Computed values

Formula; Theory; Remark; Result
PtRe on amorphous ZrO2; r2SCAN with HSE06 band edges; "a learned potential made the glass; doubtful"; hole barrier height 3.31 eV
ZnO/CdZnO (Cd content 25%), pseudomorphic on Cd0.25Zn0.75O(10−10); HSE06 with spin–orbit coupling; -; "Ec(Cd0.25Zn0.75O) - Ec(ZnO) -0.385 eV; theoretical energy gap of ZnO 2.32 eV; theoretical energy gap of Cd0.25Zn0.75O 1.90 eV"
rock-salt LiF(100) on top of tetragonal SrHCl(001), fit 2; r2SCAN+rVV10; -; "work of separation W_sep 0.196 J m⁻²; shortest nearest-neighbor distance across the interface 2.66 Å; dipole-induced potential shift at the interface -0.232 eV"
InAsP (P content 68.75%)/Si0.125Ge0.75Sn0.125, pseudomorphic on In0.8125Ga0.1875P(110); HSE06 with spin–orbit coupling; -; "Ev(InAs0.3125P0.6875) - Ev(Si0.125Ge0.75Sn0.125) -0.723 eV; theoretical energy gap of InAs0.3125P0.6875 1.06 eV; theoretical energy gap of Si0.125Ge0.75Sn0.125 0.389 eV"